{"formula": "anatase titanium dioxide", "case": "Bi_Ti defect, charge 0, spin 1/2, about D2d symmetry, nucleus: Ti with 6 O at 1.88 to 1.99 Å, 6.19 Å from the atom with the most spin, mean of 4 alike", "xc": "DD-PBE0 on HSE06 geometries", "remark": "this charge is never the stable one", "isotropic HFCC of titanium-47 [MHz]": -1.97, "⁴⁷Ti anisotropic hyperfine coupling b (A∥ = a + 2b) [MHz]": -0.19, "⁴⁷Ti quadrupolar coupling constant [MHz]": -10.4, "Voronoi atomic spin population ρ [electrons]": 0.002}